Simulation summary

r²SCAN+rVV10//rev-vdW-DF2 gives SiI₃N(C(CH₃)(NCH₃))(CH₃)* → SiI₂N(C(CH₃)(NCH₃))(CH₃)* + I* on the Co/Si-terminated CoSi(100) surface (remark: not checked against measurements; a lower, chelated state may have been missed; the slab's lower magnetic state isn't used) a surface reaction energy ΔE, each adsorbate in its own cell of -1.96 eV. r2SCAN gives an O atom (neighbours Ga at 1.80 Å (which has 3 O), Zn at 1.97 Å (4 O), In at 2.05 Å (5 O); 2.92 Å from the defect) at an O vacancy (charge +1; the missing O was bonded to 1 In, 1 Ga and 2 Zn; nearest metals Ga at 1.7 Å, Zn at 2.1 Å, Zn at 2.2 Å, In at 2.4 Å and Zn at 3.5 Å) in amorphous In-Ga-Zn oxide (In:Ga:Zn = 4:2:3) (remark: not checked against measurements; a learned potential made the glass; this form is never the stable one in HSE06) a ¹⁷O isotropic hfcc of -44.3 MHz, a ¹⁷O hyperfine principal value (smallest in magnitude) of -34.6 MHz, an intermediate-magnitude ¹⁷O A-tensor principal component of -34.9 MHz and a ¹⁷O hyperfine tensor eigenvalue of greatest magnitude of -63.4 MHz. PBEsol ΔSCF on r²SCAN+rVV10 geometries predicts that a P atom (in HP; bonded to H, and to O and 2 Ir of the surface) of reacted PH3 (split into HP (on Ir and O), OH (with O from the slab, with no bond to the surface) and H (on Ir)) on Ir(111)-(2×2) with 0.25 ML of O in fcc sites (coverage 0.98 per nm²) (remark: its lab check passed, but had no case like this; other products may be lower) has a P 2p3/2 core-electron binding energy (CEBE) from EF on a scale anchored to one measured line of 130.74 eV. rev-vdW-DF2 gives an adlayer of CN on Pt(111) (1.29 nm² cell) an average formation energy ΔE_form per adsorbed species at 0.8 adsorbates/nm², with gaseous CH₄, NH₃ and H₂ as references of 2.64 eV, an average formation energy ΔE_form per adsorbed species at 3.1 adsorbates/nm², with gaseous CH₄, NH₃ and H₂ as references of 2.75 eV, an average formation energy ΔE_form per adsorbed species at 4.7 adsorbates/nm², with gaseous CH₄, NH₃ and H₂ as references of 2.84 eV, an average formation energy ΔE_form per adsorbed species at 6.2 adsorbates/nm², with gaseous CH₄, NH₃ and H₂ as references of 2.91 eV, an average formation energy ΔE_form per adsorbed species at 7.8 adsorbates/nm², with gaseous CH₄, NH₃ and H₂ as references of 3.01 eV and an average formation energy ΔE_form per adsorbed species at 9.3 adsorbates/nm², with gaseous CH₄, NH₃ and H₂ as references of 3.11 eV.